{"formula": "TaNbP2", "sg": "Cm", "case": "neutral vacancy on the tantalum sublattice (site 3 of 3), 36 atoms/cell", "xc": "r²SCAN", "mean radial displacement of the defect's first coordination shell (positive outward) [Å]": -0.025, "max. displacement of host atoms [Å]": 0.077}
{"formula": "vacancy-ordered double perovskite rubidium hexachlorostannate", "case": "neutral vacancy on the tin sublattice, 36 atoms/cell", "xc": "GGA-PBEsol", "remark": "doubtful: the run may have ended in a false, metastable or unconverged electronic or spin state", "mean radial displacement of the defect's first coordination shell (positive outward) [Å]": -0.191, "max. displacement of host atoms [Å]": 1.103}
{"formula": "ZnMn2O4", "sg": "I41/amd", "case": "neutral Mn-on-Zn antisite, 28-atom cell", "xc": "GGA-PBEsol", "remark": "not the ground state", "mean radial displacement of the defect's first coordination shell (positive outward) [Å]": 0.020, "max. displacement of host atoms [Å]": 0.029}
{"formula": "NaScHgCd", "sg": "P4mm", "case": "neutral antisite scandium on the cadmium sublattice, 32 atoms/cell", "xc": "GGA-PBEsol", "mean radial displacement of the defect's first coordination shell (positive outward) [Å]": 0.024, "max. displacement of host atoms [Å]": 0.320}